Simulation summary

KLiO (Pnma) by DFT-r2SCAN → formation energy per atom -1.56 eV per atom
TmTl3 (Pm-3m) by DFT-r2SCAN → formation energy per atom -0.23 eV per atom
NbMn2Pt9 (P4/mmm) by DFT-r2SCAN → formation energy per atom -0.60 eV per atom
Tl2GdP2S7 (C2/m) by r2SCAN+rVV10 → formation energy per atom -0.88 eV per atom
Sr4Ag2Zn (R-3m) by DFT-r2SCAN → formation energy per atom -0.16 eV per atom
Ag3SbBr2Cl6 (C2/m) by r2SCAN+rVV10 → formation energy per atom -0.69 eV per atom
Sr2FeNbO6 (I4/m) by r2SCAN+U → formation energy per atom -2.95 eV per atom
BaMnSe3 (P21/m) by r2SCAN+rVV10 → formation energy per atom -1.30 eV per atom
V2FeRuAs2 (Pm) by DFT-r2SCAN → formation energy per atom -0.41 eV per atom
Nb5Al3 (I4/mcm) by DFT-r2SCAN → formation energy per atom -0.31 eV per atom
Sr10N5Br4Cl (R-3m) by DFT-r2SCAN → formation energy per atom -1.55 eV per atom
Cs2MoC2O4S5 (Pna21) by DFT-r2SCAN → formation energy per atom -1.12 eV per atom
NbReSi (Ima2) by DFT-r2SCAN → formation energy per atom -0.57 eV per atom
TaMo6 (C2/m) by DFT-r2SCAN → formation energy per atom -0.08 eV per atom
Hg2CdO2(SO4) (P-1) by DFT-r2SCAN → formation energy per atom -1.11 eV per atom
TaRhGe (F-43m) by DFT-r2SCAN → formation energy per atom -0.62 eV per atom